Calculated properties

transition-state theory on optB88-vdW//r2SCAN+rVV10 gives the reaction HfCp2Cl2 → Hf(C5H5)2Cl* + Cl* (HfCp2Cl2 = dichlorobis(cyclopentadienyl)hafnium) on a-TiO₂ with an OH site density of 4.1 sites/nm² (cell footprint 1.46 nm², gas pressure set to 10 Pa) (remark: r2SCAN+rVV10 missed its lab check on sticking probabilities; one patch of a glass that a learned potential made) a log k (base 10, k in s⁻¹) for the surface reaction from the adsorbed state at 250 °C of 11.6.

transition-state theory on optB88-vdW//r2SCAN+rVV10 gives the reaction Mo(CO)6 → MoC6O6* (in which the surface's Si-N bond parts) on a-Si₃N₄ with 4.3 F/nm² and 4.3 NH/nm² (cell footprint 1.16 nm², gas pressure set to 10 Pa) (remark: r2SCAN+rVV10 missed its lab check on sticking probabilities; its edge-sharing tetrahedra may be unusually reactive; one patch of a glass that a learned potential made; the slab has a lower form; with estimated vibrations) a log k (base 10, k in s⁻¹) for the surface reaction from the adsorbed state at 250 °C of -6.8.

transition-state theory on rev-vdW-DF2//r2SCAN+rVV10 predicts that the reaction Hf(NEtMe)4 → C12H31HfN4* + H* (by C-H scission; Hf(NEtMe)4 = tetrakis(ethylmethylamido)hafnium) at a full inhibitor layer of acetylacetone (enol) (bound by Hacac → C5H7O2* + ½ H2; 2.7 per nm²), less one molecule per cell, on clean (111) facet of Cu (cell footprint 1.48 nm², gas pressure set to 10 Pa) (remark: not checked against measurements; from a constrained structure, not a true saddle; the inhibitors move aside, over an unknown barrier; with estimated vibrations) has a log k (base 10, k in s⁻¹) for the surface reaction from the adsorbed state at 250 °C of 3.2.

transition-state theory on HSE06-D3(BJ)//r2SCAN+rVV10 gives the reaction O-H* + Ru(tmm)(CO)3 → O-Ru(CO)3(tmm·H)* (Ru(tmm)(CO)3 = tricarbonyl(trimethylenemethane)ruthenium) at a full inhibitor layer of (dimethylamino)trimethylsilane (bound by SiMe3(NMe2) + H* → SiC3H9* + C2H7N; 0.7 per nm²) on amorphous SiO₂ with a methylated surface, used as a model of SiOCH, having 2.8 Si-CH₃ and 1.4 OH per square nanometer (cell footprint 1.45 nm², gas pressure set to 10 Pa) (remark: not checked against measurements; one patch of a glass that a learned potential made; the slab may have a lower form; with estimated vibrations) a log k (base 10, k in s⁻¹) for the surface reaction from the adsorbed state at 250 °C of -5.8.

transition-state theory on rev-vdW-DF2//r2SCAN+rVV10 predicts that the reaction [C6H17N2Si]* + Hf(NEtMe)4 → NEtMe* + [C6H17N2Si]Hf(NEtMe)3* (Hf(NEtMe)4 = tetrakis(ethylmethylamido)hafnium) at a full inhibitor layer of bis(dimethylamino)dimethylsilane (bound by SiMe2(NMe2)2 → SiC6H17N2* + ½ H2; 1.9 per nm²), less one molecule per cell, on clean (0001) facet of Ru (cell footprint 1.57 nm², gas pressure set to 10 Pa) (remark: not checked against measurements; from a constrained structure, not a true saddle; with estimated vibrations) has a log k (base 10, k in s⁻¹) for the surface reaction from the adsorbed state at 250 °C of -15.2.

transition-state theory on HSE06-D3(BJ)//r2SCAN+rVV10 predicts that the reaction Hf(NMe2)4 → HfC8H24N4(H)* (in which the surface's O-H bond parts, with what it took from the surface in brackets; Hf(NMe2)4 = tetrakis(dimethylamido)hafnium) at a full inhibitor layer of pyrrole (bound by pyrrole + OH* → C4H4N* + H2O; 3.3 per nm²), less one molecule per cell, on a-HfO₂ with an OH site density of 6.7 sites/nm² (cell footprint 1.19 nm², gas pressure set to 10 Pa) (remark: not checked against measurements; from a constrained structure, not a true saddle; one patch of a glass that a learned potential made; with estimated vibrations) has a log k (base 10, k in s⁻¹) for the surface reaction from the adsorbed state at 250 °C of 12.3.

transition-state theory on optB88-vdW//r2SCAN+rVV10 gives the reaction [C2H5S]* + HfCp(NMe2)3 → NMe2* + [C2H5S]Hf(C5H5)(NMe2)2 (HfCp(NMe2)3 = (cyclopentadienyl)tris(dimethylamido)hafnium) at a full inhibitor layer of ethanethiol (bound by EtSH → C2H5S* + ½ H2; 6.1 per nm²) on bare W(110) (1.48 nm² cell, gas at 10 Pa) (remark: not checked against measurements; from a constrained structure, not a true saddle; with estimated vibrations) a log k (base 10, k in s⁻¹) for the surface reaction from the adsorbed state at 250 °C of -53.3.

transition-state theory on rev-vdW-DF2//r2SCAN+rVV10 gives the reaction HfCl4 → HfCl3* + Cl* at a full inhibitor layer of 3-hexyne (bound by hexyne + H* → C6H11*; 2.8 per nm²), less one molecule per cell, on Cu native-oxide surrogate, Cu₂O(100) with 5.6 bridging OH per square nanometer (cell footprint 1.43 nm², gas pressure set to 10 Pa) (remark: not checked against measurements; from a constrained structure, not a true saddle; with estimated vibrations) a log k (base 10, k in s⁻¹) for the surface reaction from the adsorbed state at 250 °C of 11.2.

transition-state theory on HSE06-D3(BJ)//r2SCAN+rVV10 gives the reaction O-H* + Mo(MeCp)(CO)2(NO) → O-Mo(CO)2(NO)* + MeCpH (Mo(MeCp)(CO)2(NO) = dicarbonyl(methylcyclopentadienyl)(nitrosyl)molybdenum) at a full inhibitor layer of acetic acid (bound by AcOH + OH* → C2H3O2* + H2O; 5.4 per nm²), less one molecule per cell, on a-Al₂O₃ with an OH site density of 7.2 sites/nm² (cell footprint 1.11 nm², gas pressure set to 10 Pa) (remark: not checked against measurements; a higher saddle may lie on the way; an unconfirmed saddle; one patch of a glass that a learned potential made; the reference layer relaxed to a lower form; the slab has a lower form; with estimated vibrations) a log k (base 10, k in s⁻¹) for the surface reaction from the adsorbed state at 250 °C of -17.2.

transition-state theory on optB88-vdW//r2SCAN+rVV10 predicts that the reaction O-H* + Si3H8 → O-SiH2(SiH3)* + SiH4 on a-Si₂N₂O (NH₂: 1.7 nm⁻², OH: 3.4 nm⁻², NH: 3.4 nm⁻²) (cell footprint 1.18 nm², gas pressure set to 10 Pa) (remark: r2SCAN+rVV10 missed its lab check on sticking probabilities; its edge-sharing tetrahedra may be unusually reactive; one patch of a glass that a learned potential made; the slab has a lower form; with estimated vibrations) has a log k (base 10, k in s⁻¹) for the surface reaction from the adsorbed state at 250 °C of -3.2.

transition-state theory on rev-vdW-DF2//r2SCAN+rVV10 predicts that the reaction O-H* + Ru(chd)(CO)3 → O-Ru(CO)3(chd·H)* (Ru(chd)(CO)3 = tricarbonyl(1,3-cyclohexadiene)ruthenium) on hydroxylated monoclinic ZrO2(-111), with 4.5 bridging OH per nm² (1.33 nm² cell, gas at 10 Pa) (remark: this method missed its lab check on sticking probabilities; a lower path may exist; with estimated vibrations) has a log k (base 10, k in s⁻¹) for the surface reaction from the adsorbed state at 250 °C of -7.6.

transition-state theory on rev-vdW-DF2//r2SCAN+rVV10 predicts that the reaction HfCl4 → HfCl3* + Cl* at a full inhibitor layer of ethanol (bound by EtOH → C2H5O* + ½ H2; 5.4 per nm²), less one molecule per cell, on bare Co(0001) (1.47 nm² cell, gas at 10 Pa) (remark: not checked against measurements; from a constrained structure, not a true saddle; the inhibitors move aside, over an unknown barrier; the reference layer relaxed to a lower form; the top may be a constrained point on the way into the layer; with estimated vibrations) has a log k (base 10, k in s⁻¹) for the surface reaction from the adsorbed state at 250 °C of 8.6.